Task: estimate the transition-state theory on HSE06-D3(BJ)//r2SCAN+rVV10 result for the reaction O-H* + Cu(hfac)2 → O-Cu(hfac)* + Hhfac (Cu(hfac)2 = bis(hexafluoroacetylacetonato)copper) at a full inhibitor layer of (dimethylamino)trimethylsilane (bound by SiMe3(NMe2) + H* → SiC3H9* + C2H7N; 2.8 per nm²) on a-SiO2 with an OH site density of 4.1 sites/nm² (1.45 nm² surface unit cell, gas-phase pressure of 10 Pa) (remark: not checked against measurements; crowded by its periodic images; one patch of a glass that a learned potential made; the slab has a lower form; with estimated vibrations).
Answer: log10 of the net rate per site in s⁻¹, ignoring competing reactions (150 °C) -22.0, log10 of the net rate per site in s⁻¹, ignoring competing reactions (250 °C) -18.4 and log10 of the net rate per site in s⁻¹, ignoring competing reactions (350 °C) -15.9

Q: What does transition-state theory on r2SCAN+rVV10 give for the reaction O-H* + Mo(C6H6)2 → O-Mo(C6H6)(C6H6·H)* on a-TiO2 with an OH site density of 4.1 sites/nm² (1.46 nm² surface unit cell, gas-phase pressure of 10 Pa) (remark: this method missed its lab check on sticking probabilities; a lower path may exist; a structure isn't fully relaxed; an electron probably moves on adsorption; one patch of a glass that a learned potential made; the adsorbed molecule is an ion; the path was followed in a higher electronic state; the product can fall back, so it assumes a further step that takes 1 s; with estimated vibrations)?
A: The log10 of the net rate per site in s⁻¹, ignoring competing reactions (150 °C) is -6.4, the log10 of the net rate per site in s⁻¹, ignoring competing reactions (250 °C) is -3.9, the log10 of the net rate per site in s⁻¹, ignoring competing reactions (350 °C) is -4.7 and the log10 of the net rate per site in s⁻¹, ignoring competing reactions (450 °C) is -5.8.